Calculated properties

formula; system; theory; remark; result
O2(ads) → 2 O(ads) on the Rh(111) surface with a preadsorbed hfac coverage of 1.3 nm⁻²; 1.57 nm² cell, hfac: hexafluoroacetylacetonate; harmonic transition-state theory on rev-vdW-DF2; this method missed its lab check on clean surfaces' barriers; "log₁₀ of the forward rate constant kf (s⁻¹) at 200 °C 11.7; log₁₀ of the forward rate constant kf (s⁻¹) at 300 °C 11.9; log₁₀ of the forward rate constant kf (s⁻¹) at 400 °C 12.1; log10 of the reverse rate constant in s⁻¹ at 300 °C, per site at unit coverages -10.6"
MoCl5(a) → MoCl4(a) + Cl(a) on the Mo(110) surface with a preadsorbed silicon density of 10.7 atoms/nm²; slab area 1.12 × 10⁻¹⁴ cm² per cell; harmonic transition-state theory on rev-vdW-DF2; "this method missed its lab check on clean surfaces' barriers; an adsorbed state may be short-lived; it may split as it lands; no saddle, as the path falls straight to the products; may be too fast, as any rise to the separated fragments isn't counted"; "log₁₀ of the forward rate constant kf (s⁻¹) at 200 °C 10.1; log₁₀ of the forward rate constant kf (s⁻¹) at 300 °C 10.5; log₁₀ of the forward rate constant kf (s⁻¹) at 400 °C 10.8"
reaction N2O* → NO* + N* on Ru(0001) precovered with 2.9 TMM per nm²; 1.02 nm² cell, tmm: trimethylenemethane; harmonic transition-state theory on optB88-vdW//rev-vdW-DF2; the same calculation in rev-vdW-DF2 missed its lab check on clean surfaces' barriers; "log₁₀ of the forward rate constant kf (s⁻¹) at 200 °C 11.0; log₁₀ of the forward rate constant kf (s⁻¹) at 300 °C 11.3; log₁₀ of the forward rate constant kf (s⁻¹) at 400 °C 11.6; log10 of the reverse rate constant in s⁻¹ at 300 °C, per site at unit coverages -6.1; log10 of the unblocked reaction probability per gas-surface encounter at 300 °C (no blocking by the layer) 0.0"
reaction Ir(MeCp)* + O* → Ir* + cyclo[C(CH3)CH(O)CHCHCH]* on Ir(100); -; harmonic transition-state theory on rev-vdW-DF2; "this method missed its lab check on barriers; the saddle is only one stage's, and another may be higher; DFT didn't follow the whole path"; "log10 of the forward rate constant in s⁻¹ at 200 °C, per site at unit coverages -14.1; log10 of the forward rate constant in s⁻¹ at 300 °C, per site at unit coverages -9.6; log10 of the forward rate constant in s⁻¹ at 400 °C, per site at unit coverages -6.5; log10 of the reverse rate constant in s⁻¹ at 300 °C, per site at unit coverages -1.8"